Computed values

CNaO5U (#31) by hybrid DFT (HSE06) -> sizes of the largest moments within atomic spheres (U) 0.74 μB
GeO6OsSr (#5) by hybrid DFT (HSE06) -> sizes of the largest moments within atomic spheres (Os) 0.85 μB, sizes of the largest moments within atomic spheres (O) 0.11 μB
lithium calcium palladium fluoride (LiCaPdF6) (#102) by hybrid DFT (HSE06) -> sizes of the largest moments within atomic spheres (Pd) 0.62 μB
Ba2UNpO6 (P-1) by hybrid DFT (HSE06) -> sizes of the largest moments within atomic spheres (Np) 2.62 μB, sizes of the largest moments within atomic spheres (U) 1.66 μB
yttrium dichloride (YCl2) (#160) by hybrid DFT (HSE06) -> sizes of the largest moments within atomic spheres (Y) 0.32 μB
Ni2O5S (#141) by hybrid DFT (HSE06) -> sizes of the largest moments within atomic spheres (Ni) 1.71 μB
thallium cadmium manganese fluoride (Tl2CdMnF6) (#225) by hybrid DFT (HSE06) -> sizes of the largest moments within atomic spheres (Mn) 4.25 μB
EuO7Si2V (#5) by hybrid DFT (HSE06) -> sizes of the largest moments within atomic spheres (Eu) 5.92 μB, sizes of the largest moments within atomic spheres (V) 1.49 μB
Ba2CuO6Te (#12) by hybrid DFT (HSE06) -> sizes of the largest moments within atomic spheres (Cu) 0.74 μB
cesium cobalt palladium fluoride (Cs2CoPd3F12) (#2) by hybrid DFT (HSE06) -> sizes of the largest moments within atomic spheres (Co) 2.62 μB, sizes of the largest moments within atomic spheres (Pd) 1.43 μB, sizes of the largest moments within atomic spheres (F) 0.10 μB
sodium thallium copper chloride (NaTlCuCl6) (#5) by hybrid DFT (HSE06) -> sizes of the largest moments within atomic spheres (Cu) 0.68 μB
Han blue (BaCuSi4O10) (#130) by hybrid DFT (HSE06) -> sizes of the largest moments within atomic spheres (Cu) 0.77 μB
Hg2IrBr8 (C2/m) by hybrid DFT (HSE06) -> sizes of the largest moments within atomic spheres (Ir) 0.54 μB
Ti2VO6 (P42/mnm) by hybrid DFT (HSE06) -> sizes of the largest moments within atomic spheres (V) 0.81 μB
cesium yttrium vanadium chloride (CsYVCl6) (#149) by hybrid DFT (HSE06) -> sizes of the largest moments within atomic spheres (V) 2.51 μB
KTl2Co2F7 (C2) by hybrid DFT (HSE06) -> sizes of the largest moments within atomic spheres (Co) 2.63 μB